Ba4Al6O12S (space group I-43m, cubic) by DFT (PBEsol) => volume 18.5 Å³ per atom
Nb3W2 (space group C2/m, monoclinic) by DFT (PBEsol) => bulk modulus 234 GPa
TaTe2 (tantalum(IV) telluride) (space group R3m, rhombohedral), under an applied pressure of 6 GPa by r²SCAN+D3(BJ) => elastic stiffness c13 34.60 GPa, elastic stiffness c33 127.7 GPa, elastic stiffness c44 33.69 GPa, Poisson's ratio (Hill) 0.259
Ag8In3Bi (space group R3m, rhombohedral) by DFT-LDA (remark: doubtful: the k-mesh, or the interpolation on it, may be too coarse) => density of electronic states g(E) within roughly 0.4 eV on either side of the Fermi level 0.301 states/eV per atom
W3MoCu2Co10 (space group P4/mmm, tetragonal) by DFT (PBEsol) => formation energy per atom 0.01 eV/atom
Ga2Al3B3N8 (space group P-6m2, hexagonal) by v2-sregTM => calculated minimum direct energy gap 1.755 eV
La3S4 (space group Cmmm, orthorhombic) by LDA+SOC => density of electronic states g(E) within roughly 0.2 eV on either side of the Fermi level 0.335 states/eV per atom
CaCu2Ga (space group R-3m, rhombohedral) by r2SCAN meta-GGA => cell length a 4.198 Å, length of lattice vector c 14.88 Å, crystal density 5.197 g cm⁻³, mean distance to the closest neighbouring atom 2.552 Å
MgLa2CoO6 (space group R-3, rhombohedral), uniaxial strain ∥ [0001]: +1.6%, transverse dimensions constant by PBEsol+SOC => density of electronic states g(E) within roughly 0.2 eV on either side of the Fermi level 0.563 states/eV per atom, maximum spin magnetic moment on a single atom 0.750 μB, max. abs. orbital moment on a single atom 0.079 μB
CdBeTiSe4 (space group I-4, tetragonal) by PET-MAD-S 1.6 (machine-learned potential) (remark: without LO-TO splitting) => highest phonon wavenumber at q = 0 (without LO–TO splitting) 452 cm-1
NbNi7 (space group Fm-3m, cubic) by DFT (PBEsol) (remark: doubtful) => crystal density 9.348 g cm⁻³
Ru2Ir3Co (space group Amm2, orthorhombic) by DFT (PBEsol) => density of electronic states g(E) within roughly 0.2 eV on either side of the Fermi level 1.080 states/eV per atom, spin polarization near E_F 2.65 %, maximum spin magnetic moment on a single atom 0.842 μB
La3Pd4Cu4 (space group Immm, orthorhombic) by DFT (PBEsol) => Debye temperature (elastic) 221.9 K
NaBiPb2O6 (space group C2/m, monoclinic) by HSE06 hybrid DFT => crystal density 7.273 g cm⁻³, mean distance to the closest neighbouring atom 2.122 Å, cell length a 11.32 Å, unit-cell edge length b 5.815 Å, length of lattice vector c 5.655 Å, angle β between the conventional lattice vectors a and c 114.5 °
SiO2 (silicon(IV) oxide) (space group Cc, monoclinic), +0.75% (001) biaxial strain by MACE-MPA-0 (machine-learned potential) => strain energy 0.362 meV atom⁻¹, average in-plane normal stress (+ tensile, − compressive) 0.483 GPa
ordered W0.5Mo0.5S2 (space group P-6m2, hexagonal), ordered, space group P-6m2, 0% unlike pairs by rev-vdW-DF2 => volume 17.9 Å³ per atom
Pd10Au2SeS (space group I4/mmm, tetragonal), under uniaxial strain of +2% in the [001] direction by HSE06 hybrid DFT => calculated E_gap 0.00 eV
Na2LiWO3Br3 (space group R3, rhombohedral) by revTPSS (remark: doubtful: it includes the strain energy of another functional's geometry) => formation energy per atom -1.65 eV/atom
BaSnCuSe3 (space group P21/m), +1% biaxial strain in the (010) plane by MACE-MPA-0 (machine-learned potential) => strain energy 0.943 meV atom⁻¹, average in-plane normal stress (+ tensile, − compressive) 0.510 GPa
NiMo5Ir2 (space group P-4m2), on the lattice of TiMo5Ir2 by r2SCAN meta-GGA => mean distance to the closest neighbouring atom 2.522 Å, mean bond length between the Ni site and its 14 nearest neighbours 2.871 Å
Na2Ga2GeSn (space group P-6m2) by r2SCAN meta-GGA => formation energy per atom -0.08 eV/atom
NbCo2Ag (space group Pm-3m, cubic) by r2SCAN meta-GGA => density of electronic states g(E) within roughly 0.4 eV on either side of the Fermi level 0.724 states/eV per atom, total-energy difference E − E(ordered Fm-3m) -14.12 meV atom⁻¹
MgCu2Zn3O6 (space group P31m, trigonal) by MN15-L => density of electronic states g(E) within roughly 0.4 eV on either side of the Fermi level 0.374 states/eV per atom, spin polarization near E_F -91.23 %, maximum spin magnetic moment on a single atom 0.661 μB
InSbF6 (space group R-3, rhombohedral), keeping the InAsF6 lattice by rSCAN (remark: doubtful) => directional harmonic mean hole mass ⟨1/m_h*⟩⁻¹ 4.256 m_0